| crystal | symmetry | system | functional | remark | calculated band gap [eV] | experiment |
|---|---|---|---|---|---|---|
| CaLaIr4As4 | P4/mmm | biaxially strained by +4.5% in the (001) plane | vdW-DF-cx | - | 0.00 | - |
| C5N4 | R3c | - | DD-RSH-CAM | - | 10.30 | - |
| C6H16I2N2Pd | C2/c | P = 1 GPa | M05 | - | 3.50 | - |
| InGaSbAs | Cm | - | r2SCAN+D3(BJ) | - | 0.00 | - |
| Mg2Zn2S3Se | Cmm2 | - | GAM | - | 2.55 | - |
| Ta2Pt | I4/mcm | - | hybrid DFT (HSE06) | - | 0.00 | - |
| Ba2TiBiSe6 | R-3 | on the lattice of Sr2TiBiSe6 | hybrid DFT (HSE06) | - | 0.00 | - |
| Sc4SiGeSe2 | P2/m | lattice fixed to that of Sc4SiGeS2 | DFT (r2SCAN) | - | 0.00 | - |
| HfZrVSe6 | P312 | - | hybrid DFT (HSE06) | - | 0.00 | - |
| BeZnSn2As4 | I-4 | - | DFT (r2SCAN) | - | 0.79 | - |
| Cd3HgZn6S10 | Pm | - | revPBE0 | - | 2.95 | - |
| CrMo3C2N2 | P-6m2 | - | hybrid DFT (HSE06) | - | 0.00 | - |
| germanium dioxide | C2/m | - | DD-r2SCANH | - | 9.02 | GeO2 (rutile, P42/mnm): band gap = 4.6 eV |
| SrCaPd2CuGe3 | P1 | -1% [001] uniaxial strain | BLYP | - | 0.00 | - |
| HgPb3S3Se | R3m | - | rMS-RPBEl | - | 0.58 | - |
| Li3YAs2 | P-3m1 | - | HSE12 | - | 0.84 | - |
| silicon monotelluride | C2 | -0.5% [100] uniaxial strain | vdW-DF3-opt2 | - | 0.35 | unstrained SiTe (amorphous): optical gap = 1.24 eV (mobility edge to mobility edge transition, pump-probe reflectivity) |
| tin diselenide | Pa-3 | - | r2SCAN+D3(BJ) | - | 0.00 | SnSe2 (phase not stated): band gap = 1.0 eV (single crystal, indirect, forbidden transitions, optical absorption) |
| Au2CuSb4 | R-3m | - | hybrid DFT (HSE06) | - | 0.00 | - |
| Mn2CoAl3 | P4/mmm | +3% biaxial strain in the (001) plane | DFT (PBEsol) | - | 0.00 | - |
| RbLiH2Br2Cl2 | C2 | +1.2% [010] uniaxial strain | HSEsol | - | 5.58 | - |
| Ba2ScBiN6 | P4/mmm | +2.4% [110] uniaxial strain | hybrid DFT (HSE06) | - | 0.00 | - |
| Zn2CdHg2Se2Te3 | P1 | Cm order with 46% unlike pairs | hybrid DFT (HSE06) | - | 1.01 | - |
| ScPTe | P4/nmm | - | hybrid DFT (HSE06) | - | 0.00 | - |
| AuNbN2 | R-3m | - | hybrid DFT (HSE06) | - | 0.75 | - |
| BeCdHgSe3 | P3m1 | -0.5% biaxial strain in the (0001) plane | hybrid DFT (HSE06) | - | 1.20 | - |
| K2SI3Br3 | Fmm2 | biaxially strained by +2.4% in the (001) plane | DFT (PBEsol) | - | 0.38 | - |
| antimony trioxide | P21/m | P = 2 GPa | HSE06+D3(BJ) | - | 3.61 | Sb2O3 (phase not stated) at ambient pressure: band gap = 4.2 eV |
| Al6Te2Se3S | P3m1 | +2% biaxial strain in the (0001) plane, other dimensions held | HSEsol | - | 1.73 | - |
| In2Sc3Ga2N7 | I4mm | lattice fixed to that of Y2Sc3Ga2N7 | DFT (PBEsol) | doubtful: the gap is so narrow that the bands may be crossed or inverted | 0.14 | - |
| SrSi4O9 | P-6c2 | - | evGW@r2SCAN | - | 7.74 | - |
| HfSTe | P2/m | - | DFT (r2SCAN) | - | 0.00 | - |